DFT results

## VCa₆O₈ [I4/mmm], neutral O vacancy (5-fold site), 30 atoms/cell
DFT (r2SCAN) results
remark: doubtful: the average over energy may be far from the value at the Fermi level itself, and can even change the other way
N(E) within ~0.4 eV of EF: 0.141 states/eV per atom

## Co₂La₃Ge₄ [C2/m], (010) facet, d_slab = 8.3 Å
HISS results
N(E) within ~0.2 eV of EF: 0.372 states/eV per atom